{"formula": "CuCo3", "sg": "R-3m", "xc": "PBE", "spin polarization ratio near the Fermi energy [%]": -68.46, "maximum local spin moment [Bohr magnetons]": 1.668, "intraband plasma frequency ω_p (isotropic average) [eV]": 6.203, "in-plane Drude plasma frequency [eV]": 6.488, "ω_p ∥ c [eV]": 5.589, "mean ρ_0 × λ over crystal directions [10⁻¹⁶ Ω m²]": 6.528}
{"formula": "α-Mg", "case": "-1.5% (10-10) biaxial strain", "xc": "PET-OMAD-S (machine-learned potential)", "ΔE vs. the undeformed cell [meV atom⁻¹]": 2.278, "⟨σ_∥⟩ (tension positive) [GPa]": -1.102}